According to DFT-LDA, Co3RhRu2Ta2 (No. 12) has a density of states within about 0.2 eV of the Fermi level of 0.983 states/eV per atom.
According to AM05, Al5Mo3 (No. 42) (on the lattice of Ti3Al5) has a density of states within about 0.2 eV of the Fermi level of 0.516 states/eV per atom.
At the vdW-DF-cx level, Nb2PdS4Se2 (No. 12) (+1% uniaxial strain along [010]) shows a density of states within about 0.2 eV of the Fermi level of 0.172 states/eV per atom.
At the DFT (PBEsol) level, Sn4Cu2Ni (No. 12) (+2% uniaxial strain along [001]) shows a density of states within about 0.2 eV of the Fermi level of 0.369 states/eV per atom, an energy relative to the unstrained cell of 2.325 meV/atom and a uniaxial stress, positive in tension of 1.836 GPa.
At the DFT (r2SCAN) level, TiKF2Cl2 (No. 123) shows a density of states within about 0.2 eV of the Fermi level of 0.352 states/eV per atom, a spin polarisation near the Fermi level of 100 % and a largest spin moment on one atom of 0.768 μB.
According to WC, HfTiNbZn (P4mm) has a density of states within about 0.2 eV of the Fermi level of 1.131 states/eV per atom and a mean Fermi velocity of 3.205 10⁵ m/s.
According to MS-PBEl, SnPtZn (No. 216) (on the lattice of MgPtSn) has a density of states within about 0.2 eV of the Fermi level of 0.403 states/eV per atom and a mean Fermi velocity of 10.39 10⁵ m/s.
At the DFT (PBEsol) level, B2 PdLi (+1% biaxial strain in the (111) plane) shows a density of states within about 0.2 eV of the Fermi level of 0.356 states/eV per atom, a mean Fermi velocity of 7.545 10⁵ m/s, an energy relative to the unstrained cell of 1.223 meV/atom and a mean in-plane stress, positive in tension of 1.598 GPa.
At the DFT (r2SCAN) level, Fe8Mo (No. 139) (on the lattice of MoCr8) (remark: doubtful) shows a density of states within about 0.2 eV of the Fermi level of 0.701 states/eV per atom, a spin polarisation near the Fermi level of -1.85 % and a largest spin moment on one atom of 2.650 μB.
According to hybrid DFT (HSE06), Zr2HfN (No. 5) (+0.5% uniaxial strain along [100]) has a density of states within about 0.2 eV of the Fermi level of 0.233 states/eV per atom, an energy relative to the unstrained cell of 0.279 meV/atom and a uniaxial stress, positive in tension of 0.993 GPa.
According to DFT-LDA, HfVGa (Imma) has a density of states within about 0.2 eV of the Fermi level of 0.951 states/eV per atom.
At the DFT (r2SCAN) level, Ag3Ni2 (No. 166) shows a density of states within about 0.2 eV of the Fermi level of 0.769 states/eV per atom, a spin polarisation near the Fermi level of -58.13 % and a largest spin moment on one atom of 0.537 μB.
According to TM, Al3CoTa2 (No. 166) (+1% uniaxial strain along [11-20]) has a density of states within about 0.2 eV of the Fermi level of 0.784 states/eV per atom, an energy relative to the unstrained cell of 1.296 meV/atom and a uniaxial stress, positive in tension of 2.885 GPa.
At the DFT-LDA level, InAl2AsBi2 (No. 156) shows a density of states within about 0.2 eV of the Fermi level of 0.075 states/eV per atom, a shear modulus (Hill average) of 23.26 GPa, a Young's modulus (Hill average) of 60.32 GPa, an elastic constant C11 of 81.89 GPa, an elastic constant C12 of 35.55 GPa and an elastic constant C13 of 28.84 GPa.
According to DFT (PBEsol), Au5Ca (No. 216) (on the lattice of SrAu5) (remark: doubtful) has a density of states within about 0.2 eV of the Fermi level of 0.329 states/eV per atom.
According to HISS, ZnNiLu2 (No. 38) has a density of states within about 0.2 eV of the Fermi level of 0.571 states/eV per atom and a mean Fermi velocity of 4.313 10⁵ m/s.
At the PBEsol+SOC level, Zn3Ti2Hf (No. 164) shows a density of states within about 0.2 eV of the Fermi level of 0.401 states/eV per atom.
According to OFR2, TiSi (No. 123) has a density of states within about 0.2 eV of the Fermi level of 0.501 states/eV per atom and a mean Fermi velocity of 4.913 10⁵ m/s.
According to DFT-LDA, AlZn3 (R-3m) (+3% biaxial strain in the (0001) plane, other dimensions held) has a density of states within about 0.2 eV of the Fermi level of 0.294 states/eV per atom and a mean Fermi velocity of 13.96 10⁵ m/s.
According to DFT-LDA, Co2Ca2Ge2C (No. 12) has a density of states within about 0.2 eV of the Fermi level of 0.597 states/eV per atom.
According to optB86b-vdW, Ni2PtAl3 (Cmmm) (on the lattice of Ni2CuAl3) has a density of states within about 0.2 eV of the Fermi level of 0.356 states/eV per atom.
According to DFT (r2SCAN), NbMo4Pt2Al (P-4m2) (on the lattice of NbMo4Pt2Cu) has a density of states within about 0.2 eV of the Fermi level of 0.782 states/eV per atom.
According to hybrid DFT (HSE06), ordered Ga1.5Al0.5PBi (No. 156) has a density of states within about 0.2 eV of the Fermi level of 0.046 states/eV per atom.
According to WC, InMg8 (No. 139) has a density of states within about 0.2 eV of the Fermi level of 0.397 states/eV per atom.